Calculated properties

gallium(III) arsenide [F-43m], O on As's site at the Ga core of the perfect 60° dislocation, Burgers vector 1/2⟨110⟩, line along ⟨110⟩, glide plane (111), core structure: glide set, with a 5/7 ring and a single period, one defect per 16.0 Å of line; r²SCAN (remark: this method missed its lab check in Si; includes the potential of a charged line, which depends on the cell); binding energy to the dislocation (positive = attractive) at a Fermi level 0.16 eV above the VBM: 1.01 eV; binding energy to the dislocation (positive = attractive) at a Fermi level 0.72 eV above the VBM: 2.06 eV
atomic N adsorbed on chlorinated α-Al2O3(0001), with 5.1 terminal Cl and 5.1 bridging OH per nm², coverage 0.73 per nm², reacted: NHCl (with HCl from the surface, on Al); r²SCAN+rVV10 (remark: not checked against measurements; other products may be lower); energy of reactive adsorption from the gas phase, negative for exothermic adsorption: -1.89 eV
4H-silicon carbide, Cl–Ga defect pair (Cl(C)–Ga(Si)), ground-state configuration in each charge state; DD-r²SCAN (remark: not checked against measurements); defect relaxation volume in charge state +1 at EF = E_VBM: 14.6 Å³; Ω_rel for q = +1 with EF at the conduction-band minimum: 15.0 Å³; slope of defect formation energy vs. (001) biaxial tensile strain, charge state +1, Fermi level at VBM: -470 meV/%; strain sensitivity of the defect formation energy under [100] uniaxial tensile stress, signed minimum over orientations (q = +1, Fermi level at VBM): -195 meV/%; formation energy change per unit tensile strain under [100] uniaxial stress, highest value over orientations, q = +1, EF at the valence band maximum: -172 meV/%
isolated Pb adatom on the bare TiN(100) surface; r²SCAN+rVV10 (remark: this method missed its lab check on metal adatoms; the program warned about an electronic state); adatom binding energy relative to the free atom (negative = bound): -2.535 eV
bare β-Si3N4(0001), band of the umbrella of CH3 bonded to Si (2 modes per cell) at the reacting site after the step SiMe3(NMe2) → SiMe3* + NMe2*, 1.5 nm² cell; rev-vdW-DF2 (remark: such values missed their lab check in r2SCAN+rVV10; the product may have lower forms); intensity-weighted harmonic frequency ΣI_iω_i/ΣI_i: 1244 1/cm
amorphous In-Ga-Zn oxide (In:Ga:Zn = 1:4:1), O atom (neighbours Ga at 1.85 Å (which has 4 O), Ga at 1.94 Å (4 O), In at 2.14 Å (5 O)), defect-free, quenched sample 6, 1 eV broadening, energy scale calibrated to ZnO's measured peak; LAK with a full core hole on r²SCAN geometries (remark: not checked against measurements; a learned potential made the glass); O K-edge absorption cross section at the 1st of 3 peaks: 1.14 Mb; oxygen K-edge photoabsorption cross section at peak 2 of 3: 0.95 Mb; O K-edge absorption cross section at the 3rd of 3 peaks: 0.38 Mb
AlN(0001) surface with three F atoms per four surface Al atoms, Si atom (bonded to 4 Cl, and to F of the surface) of intact adsorbed SiCl4, θ = 1.00 nm⁻²; PBEsol ΔSCF on r²SCAN+rVV10 geometries (remark: not checked against measurements; the slab has an unscreened polarization field; at best metastable, as a reacted form is lower; a bond of the surface opens); Si 2p3/2 binding energy shift relative to Si bonded to 4 Cl in gas-phase SiCl₄: 0.80 eV
beta-Ga2O3 [C2/m], Ca on Ga's site next to Zr on Ga's site, in its lowest form at each charge; HSE06 (remark: not checked against measurements); ε(0/+) − Ev: 0.50 eV; linear pressure coefficient of ε(+1/0) − E_VBM: -5 meV/GPa; rate of change with pressure of EC − ET for the (+1/0) level: 51 meV/GPa
amorphous In-Ga-O with In:Ga = 1:2, In atom (neighbours O at 2.08, 2.19, 2.19, 2.21, 2.27 and 2.47 Å; nearest metal Ga at 3.12 Å; 3.1 Å from the defect) at interstitial H (charge +1; as a hydroxyl; nearest metals Ga at 2.4 Å, In at 2.6 Å, In at 2.7 Å, In at 2.9 Å and Ga at 3.1 Å); HSE06 on r²SCAN geometries (remark: such values missed their lab check, which had only other elements; a learned potential made the glass; the sign means little, as η is near 1); indium-115 quadrupolar coupling C_Q: -230 MHz; EFG asymmetry parameter η: 0.98
transition state of the gas-phase reaction Hf(CH3O)(MeCp)2(CH3) + cyclo[CH2SiH2CH2SiH2] → Hf(CH2SiH2CH2SiH2(cyclo[CHCHCHCHC(CH3)]))(CH3O)(MeCp)(CH3), singlet path; second reactant: a molecular model of a carbosilane ring of two Si; surface modeled: a low-k organosilicate; ωB97X-D3(BJ) (remark: another of the model's groups binds in the highest saddle, which may lie too low); Si···C separation in the nascent bond: 2.36 angstrom; forming-bond Si-C Mayer BO: 0.44
amorphous In-Ga-O with In:Ga = 1:1, In atom (bonded to 6 O; 3.16 Å from the defect) at interstitial H (charge +1; as a hydroxyl; nearest metals Ga at 2.5 Å, In at 2.7 Å, In at 2.7 Å, Ga at 2.8 Å and In at 3.1 Å); r²SCAN (remark: such values missed their lab check, which had only other elements; a learned potential made the glass); indium-115 quadrupolar coupling C_Q: -142 MHz; EFG asymmetry parameter η: 0.32
amorphous In-Ga-Zn oxide (In:Ga:Zn = 2:3:1), O atom (bonded to 3 In; to 3 In and 1 Zn without the defect; 2.33 Å from the defect) at an O vacancy (charge +2; the missing O was bonded to 4 In; nearest metals In at 2.0 Å, In at 2.3 Å, In at 2.3 Å, In at 2.4 Å and Ga at 3.8 Å); HSE06 on r²SCAN geometries (remark: such values missed their lab check; a learned potential made the glass; includes a lasting rearrangement of the glass); ¹⁷O quadrupole coupling constant (C_Q): 5.26 MHz
clean Ru(0001), band of the C-C stretch of CH bonded to two C and Ru (mixed with the skeletal bend at Ru bonded to two C and 9 Ru; bend of CH bonded to two C and Ru; the 3rd highest in wavenumber of 4 such; one mode per cell) at the reacting site after the step C5H5* → C5H4* + H* (earlier: Cp is adsorbed alone), computational cell 1.0 nm² in area; r²SCAN+rVV10 (remark: the product may have lower forms); average bond length for the stretching mode: 1.462 angstrom; Cartesian IFC between the bonded atoms in the bond direction: 21.5 eV/Å²; relative weight of the specified vibration in the band: 52 %
the gas-phase silylation IrCl3 + SiHCl3 → Ir(SiCl3)Cl2 + HCl; ωB97M-V//ωB97X-D3(BJ) (remark: not checked against measurements; strong spin-orbit coupling is left out); TS enthalpy relative to isolated reactants (triplet surface, T = 298 K): -40.9 kJ mol⁻¹
the aqueous cleavage of the Zr-O bond of Zr(OSiH3)2(OH)-OSiH3 (a cluster model of a silicate of Zr) by HF with H3O⁺, 3 further explicit waters, etchant at 1 mol/L, its parts already together, a path on which the metal first binds the new group; PBE0-D3(BJ)/SMD//B3LYP-D4 (remark: this method missed its lab check; includes the metal's uptake of water; the metal may hold too few waters; forms with a further bridge, which can be much lower, were left out); free energy of the pre-reaction complex with respect to the isolated reactants at 25 °C: -47.7 kJ mol⁻¹; ΔG of TS1 for Zr-F bond formation at 25 °C with respect to the separate reactants: -8.8 kJ mol⁻¹; G(first intermediate) − G(separated reactants) at 25 °C (intermediate with the bond intact and a new non-water group on the metal): -14.9 kJ mol⁻¹; Gibbs free energy change from the isolated reactants to the second transition state (involving 2 H transfers) at 25 °C: -9.2 kJ mol⁻¹; ΔG of the second intermediate vs. separated reactants (bond intact, new ligand other than H2O on the metal, 25 °C): -63.3 kJ mol⁻¹; Gibbs free energy at 25 °C of the 3rd intermediate (bond uncleaved, newly coordinated non-aqua ligand on the metal) minus that of the isolated reactants: -61.2 kJ mol⁻¹
single Ir adatom at a close-packed step of Nb(110); transition-state theory on r²SCAN+rVV10 with PBEsol's prefactor (remark: this method missed its lab check on barriers; the adatom is metastable, as it's lower once it enters or rearranges the surface; the program warned about an electronic state; the slab's magnetism may be an artefact; the prefactor is assumed, and may be tenfold off); frequency per pathway of exchange descent at the step edge at 25 °C: 1.3e+06 s⁻¹; frequency per pathway of exchange descent at the step edge at 100 °C: 2e+07 s⁻¹; frequency per pathway of exchange descent at the step edge at 250 °C: 4.7e+08 s⁻¹; frequency per pathway of exchange descent at the step edge at 400 °C: 2.7e+09 s⁻¹
bare tetragonal SrTiO3(001), SrO-ended, ordered monolayer of the carboxylic acid C5H10O2 (R-COOH → RCOO* + H*, R = butyl, H* on a surface anion), 3.3 molecules per nm², 1 per cell; rev-vdW-DF2 (remark: not checked against measurements); energy change per molecule on reaction of the gas with the uncoated surface (negative if energy is released): -2.48 eV; reaction energy per unit area relative to the uncoated surface and gas-phase molecules (negative = favorable): -8.2 eV/nm²
Mo/o-Hf₀.₅Zr₀.₅O₂/Mo stack in short circuit ((001)-oriented Pca2_1 film, (110)-oriented metal), 8 cation planes thick, ordered alloy, bcc Mo strained to fit the film, abrupt single-domain model, polarization counted from cubic fluorite, with Mo in place of all the outermost cations and 1 O added for each outermost cation at its top interface, polarized away from the top interface, at the interface that the polarization points away from; r²SCAN+rVV10 (remark: not checked against measurements; the film became distorted at an interface; the film reconstructed here); interlayer spacing between the last cation layer of the film and the first electrode layer: 2.63 angstrom; electrode rumpling (first atomic layer): 0.38 angstrom; area-normalized Bader charge of the adjacent half-electrode: 7.95 e/nm²; mean QTAIM charge of the outermost O atoms in the film: -1.04 e; greatest out-of-plane protrusion of the film's O atoms past its interfacial cation layer: 1.35 angstrom
bare Ag(111), band of the antisymmetric N-C stretch of CH3 bonded to N (mixed with the rock of CH3 bonded to N; one mode per cell) at the reacting site after the step SiMe3(NMe2) → SiMe3* + NMe2*, 1.2 nm² cell; GGA-PBEsol (remark: the product may have lower forms); average bond length for the stretching mode: 1.453 angstrom
ordered In₀.₅Al₀.₅P [P-4m2], Zn incorporated on the In sublattice; r²SCAN; closest zinc–phosphorus distance, charge state 0: 2.37 angstrom; Zn off-site displacement, q = 0: 0.06 angstrom; closest zinc–phosphorus distance, charge state -1: 2.39 angstrom; Zn off-site displacement, q = -1: 0.01 angstrom
the reaction Ni(Me-amd)2* → Ni(Me-amd)* + Me-amd* on Al/Ni-terminated NiAl(110) precovered with 2.4 Me-amd per nm², 1.64 nm² cell, Me-amd: N,N'-dimethylacetamidinate; rev-vdW-DF2 (remark: this method missed its lab check on clean surfaces' barriers; the barrier may be far too high, as the path may not begin at the reactant's lowest pose; the saddle has no imaginary mode on a rigid slab; any barrier to entering the layer is left out); ETS relative to the gas-phase reactant: -1.07 eV
h-BN [P63/mmc], B on N's site next to Mg on B's site, at the measured lattice, charge +2, spin 1/2, about Cs symmetry, nucleus: B with 3 N at 1.43 to 1.48 Å, 2.52 Å from the atom with the most spin, mean of 2 alike; HSE06 (remark: in a test radical the isotropic part was over 25% off the all-electron value); smallest-magnitude principal value of the ¹¹B hyperfine tensor: 14.8 MHz; intermediate-magnitude principal value of the ¹¹B hyperfine tensor: 15.2 MHz; largest-magnitude principal value of the ¹¹B hyperfine tensor: 19.7 MHz; core-polarization contribution to the ¹¹B isotropic hyperfine coupling constant: -1.05 MHz
CHCNH₂ adsorbed on Al/Cu-terminated η2-CuAl(001) (axes b < c < a); detailed balance with unit sticking on r²SCAN+rVV10//rev-vdW-DF2 (remark: the same calculation in rev-vdW-DF2 missed its lab check on binding energies); log10 of the desorption rate constant in s⁻¹ at 200 °C: -9.4; log10 of the desorption rate constant in s⁻¹ at 300 °C: -4.6; log10 of the desorption rate constant in s⁻¹ at 400 °C: -1.2
zircon-type ZrSiO₄, B interstitial defect, under the most favourable growth conditions for the dopant, Δμ_B = -0.16 eV relative to the elemental phase; r²SCAN with HSE06 band edges (remark: a lower state may be missing; an unsure finite-size correction; not checked against measurements); defect formation energy at the valence band maximum (q = +3): -8.09 eV; formation energy for EF in the middle of the band gap: 1.58 eV
reaction NiCp(NO)* → Ni(NO)* + (Cp)* on Si-terminated NiSi2(111) precovered with 5.2 CH3 per nm², slab area 1.15 × 10⁻¹⁴ cm² per cell; RPBE//rev-vdW-DF2; ETS relative to the gas-phase reactant: 2.04 eV; change in apparent activation energy relative to the clean surface, both measured from the gas phase: 2.06 eV
amorphous In-Zn-O with In:Zn = 1:3, In atom (neighbours O at 2.01, 2.02, 2.09 and 2.16 Å; nearest metal Zn at 2.98 Å; 2.45 Å from the defect) at an O vacancy (charge +2; the missing O was bonded to 2 In and 2 Zn; nearest metals In at 2.4 Å, In at 2.5 Å, Zn at 2.5 Å, Zn at 2.9 Å and Zn at 2.9 Å); r²SCAN ΔSCF (remark: not checked against measurements; a learned potential made the glass; without the cell's charged background, about 0.2 eV higher per unit of positive charge); In 3d binding energy relative to the average for indium in the defect-free film: 0.13 eV
initially bare Ge(100), with buckled dimers (p(2×2)), after adsorbing 6.3 I per nm², reaction 1/2 I2(g) → I(surface), 1.28 nm² cell; r²SCAN+rVV10 (remark: this method missed its lab check on metals); mean ΔE_rxn from zero up to this coverage: -1.60 eV; ΔEr averaged over the coverage interval starting at 4.7 nm⁻² and ending at this coverage: -1.47 eV
bare RuO2(110), ordered monolayer of the phosphonic acid C8H19O3P (R-PO(OH)2 → RPO3H* + H*, R = octyl, H* on a surface anion), 5.1 molecules per nm², 2 per cell; rev-vdW-DF2 (remark: r2SCAN+rVV10's magnetism here may be an artefact; not every molecule is bonded to the surface; protons moved, so the layer isn't quite the equation's product; without spin, though the layer may be magnetic); number of gauche defects in the chains: 0 per cell; average number of bonds to the surface: 1 per molecule; average adsorbate–substrate bond length d(O–Ru): 2.08 angstrom
amorphous In-Ga-O with In:Ga = 1:5, O atom (neighbours Ga at 1.88 Å (which has 4 O), Ga at 1.88 Å (4 O), Ga at 1.94 Å (4 O); 2.22 Å from the defect) at an O vacancy (charge +2; the missing O was bonded to 2 In and 2 Ga; nearest metals Ga at 1.7 Å, Ga at 2.2 Å, In at 2.5 Å, In at 2.9 Å and Ga at 3.1 Å); LAK with a full core hole on r²SCAN geometries (remark: such values missed their lab check; a learned potential made the glass; includes a lasting rearrangement of the glass); O K-edge XAS onset shift vs. the same atom in the defect-free structure: 0.61 eV; O K-edge absorption centroid shift relative to the same atom without the defect: -0.05 eV
planar-constrained hexagonal h-AlN doped with Si on 6.25% of cation sites and charge-balanced by 2.08% cation vacancies, pinned to the wurtzite polymorph's (0001) surface mesh, biaxial in-plane strain of +2%, cation disorder from a single Al₄₄Si₃N₄₈ SQS; r²SCAN+rVV10 (remark: not checked against measurements); energy relative to the wurtzite film: 270.4 meV per formula unit
hafnia [Pca2₁], Y–H defect pair (Y(Hf)–Hᵢ), charge -1, spin 1/2, about C1 symmetry, nucleus: O with 2 Hf at 2.01 to 2.04 Å and 1 Y at 2.29 Å, 2.37 Å from the atom with the most spin; HSE06 (remark: this charge is never the stable one; the electron may be partly the host's own); p contribution to the site's PAW-sphere spin magnetisation: 0.030 electrons
gaseous MoF2Cl4, name: tetrachlorodifluoromolybdenum; binary-encounter-Bethe (BEB) theory on G0W0 levels//ωB97X-D3(BJ) (remark: not checked against measurements); ionization rate constant Kiz for Maxwellian electrons at Te = 2 eV: 2.8e-16 m³/s; ionization rate constant Kiz for Maxwellian electrons at Te = 3 eV: 2.9e-15 m³/s; ionization rate constant Kiz for Maxwellian electrons at Te = 5 eV: 2.3e-14 m³/s; ionization rate constant Kiz for Maxwellian electrons at Te = 10 eV: 1.3e-13 m³/s